DFT results

r2SCAN+SOC predicts that hole transport in Zn8Se7S in F-43m, no. 216 has a Seebeck coefficient α for a doping density of 1e+18/cm³ at 600 K of 608 μV K⁻¹, a Seebeck coefficient α for a doping density of 1e+19/cm³ at 600 K of 410 μV K⁻¹, a Seebeck coefficient α for a doping density of 1e+20/cm³ at 600 K of 224 μV K⁻¹ and a Seebeck coefficient α for a doping density of 1e+21/cm³ at 600 K of 91 μV K⁻¹.